{"compound": "elpasolite Rb₂NaFeF₆", "method": "r²SCAN+U", "mean on site force constant (Rb) [N/m]": 43, "mean on site force constant (Na) [N/m]": 66, "mean on site force constant (Fe) [N/m]": 344, "mean on site force constant (F) [N/m]": 94}
{"compound": "tetragonal Cu₆TaNbS₈", "space_group": "P-4m2", "method": "r2SCAN", "mean on site force constant (Cu) [N/m]": 75, "mean on site force constant (Ta) [N/m]": 451, "mean on site force constant (Nb) [N/m]": 429, "mean on site force constant (S) [N/m]": 160}
{"compound": "trigonal CaCu₂S₂", "space_group": "P-3m1", "method": "r2SCAN", "mean on site force constant (Ca) [N/m]": 93, "mean on site force constant (Cu) [N/m]": 41, "mean on site force constant (S) [N/m]": 123}
{"compound": "rhombohedral MnIrS₃", "space_group": "R-3", "method": "r2SCAN", "mean on site force constant (Mn) [N/m]": 104, "mean on site force constant (Ir) [N/m]": 272, "mean on site force constant (S) [N/m]": 164}
{"compound": "monoclinic BaSi₇N₁₀", "space_group": "Pc", "method": "r2SCAN", "mean on site force constant (Ba) [N/m]": 54, "mean on site force constant (Si) [N/m]": 591, "mean on site force constant (N) [N/m]": 438}
{"compound": "PrTeCl", "space_group": "P4/nmm", "method": "r²SCAN+rVV10", "mean on site force constant (Pr) [N/m]": 100, "mean on site force constant (Te) [N/m]": 83, "mean on site force constant (Cl) [N/m]": 81}
{"compound": "cubic Y₂MnTe₄", "space_group": "Fd-3m", "method": "r²SCAN+rVV10", "mean on site force constant (Y) [N/m]": 103, "mean on site force constant (Mn) [N/m]": 78, "mean on site force constant (Te) [N/m]": 86}
{"compound": "SrZr(BO3)2", "space_group": "R-3", "method": "r2SCAN", "mean on site force constant (Sr) [N/m]": 95, "mean on site force constant (Zr) [N/m]": 372, "mean on site force constant (B) [N/m]": 616, "mean on site force constant (O) [N/m]": 320}
{"compound": "Y2CdGe2", "space_group": "P4/mbm", "method": "r2SCAN", "mean on site force constant (Y) [N/m]": 112, "mean on site force constant (Cd) [N/m]": 53, "mean on site force constant (Ge) [N/m]": 115}
{"compound": "α-CrPO₄", "method": "r²SCAN+U", "mean on site force constant (Cr) [N/m]": 380, "mean on site force constant (P) [N/m]": 986, "mean on site force constant (O) [N/m]": 367}
{"compound": "monoclinic Ca₂YNbO₆", "space_group": "P2₁/c", "method": "r2SCAN", "mean on site force constant (Ca) [N/m]": 119, "mean on site force constant (Y) [N/m]": 256, "mean on site force constant (Nb) [N/m]": 438, "mean on site force constant (O) [N/m]": 175}
{"compound": "TbScGe", "space_group": "I4/mmm", "method": "r2SCAN", "mean on site force constant (Tb) [N/m]": 90, "mean on site force constant (Sc) [N/m]": 90, "mean on site force constant (Ge) [N/m]": 94}
{"compound": "Mg4B6O12Se", "space_group": "I-43m", "method": "r2SCAN", "mean on site force constant (Mg) [N/m]": 187, "mean on site force constant (B) [N/m]": 487, "mean on site force constant (O) [N/m]": 399, "mean on site force constant (Se) [N/m]": 142}
{"compound": "PbUO4", "space_group": "Pbcm", "method": "r2SCAN", "mean on site force constant (Pb) [N/m]": 77, "mean on site force constant (U) [N/m]": 619, "mean on site force constant (O) [N/m]": 142}
{"compound": "monoclinic Ag₂Al₂SeS₃", "space_group": "C2", "method": "r2SCAN", "mean on site force constant (Ag) [N/m]": 44, "mean on site force constant (Al) [N/m]": 194, "mean on site force constant (Se) [N/m]": 143, "mean on site force constant (S) [N/m]": 153}
{"compound": "monoclinic Mn₂Fe(PO₄)₃", "space_group": "C2/c", "method": "r²SCAN+U", "mean on site force constant (Mn) [N/m]": 340, "mean on site force constant (Fe) [N/m]": 179, "mean on site force constant (P) [N/m]": 962, "mean on site force constant (O) [N/m]": 343}
{"compound": "tetragonal Ga₄Sb₃As", "space_group": "I-42m", "method": "r²SCAN+rVV10", "mean on site force constant (Ga) [N/m]": 135, "mean on site force constant (Sb) [N/m]": 159, "mean on site force constant (As) [N/m]": 164}
{"compound": "orthorhombic Ba₂AlSbSe₅", "space_group": "Cmc2₁", "method": "r²SCAN+rVV10", "mean on site force constant (Ba) [N/m]": 70, "mean on site force constant (Al) [N/m]": 150, "mean on site force constant (Sb) [N/m]": 95, "mean on site force constant (Se) [N/m]": 86}
{"compound": "orthorhombic AuScSnS₃", "space_group": "Cmcm", "method": "r2SCAN", "mean on site force constant (Au) [N/m]": 105, "mean on site force constant (Sc) [N/m]": 111, "mean on site force constant (Sn) [N/m]": 72, "mean on site force constant (S) [N/m]": 117}
{"compound": "hexagonal Mo₉Se₁₁", "space_group": "P6₃/m", "method": "r2SCAN", "mean on site force constant (Mo) [N/m]": 235, "mean on site force constant (Se) [N/m]": 130}
{"compound": "rock-salt RbF", "space_group": "Fm-3m", "method": "r2SCAN", "mean on site force constant (Rb) [N/m]": 43, "mean on site force constant (F) [N/m]": 36}
{"compound": "cubic Rb₂AgGaF₆", "space_group": "Fm-3m", "method": "r2SCAN", "mean on site force constant (Rb) [N/m]": 32, "mean on site force constant (Ag) [N/m]": 71, "mean on site force constant (Ga) [N/m]": 369, "mean on site force constant (F) [N/m]": 98}
{"compound": "orthorhombic Ca₂ZrO₄", "space_group": "Pbam", "method": "r2SCAN", "mean on site force constant (Ca) [N/m]": 150, "mean on site force constant (Zr) [N/m]": 341, "mean on site force constant (O) [N/m]": 167}
{"compound": "triclinic NiCo₅O₁₂", "space_group": "P-1", "method": "r²SCAN+U+rVV10", "mean on site force constant (Ni) [N/m]": 598, "mean on site force constant (Co) [N/m]": 536, "mean on site force constant (O) [N/m]": 265}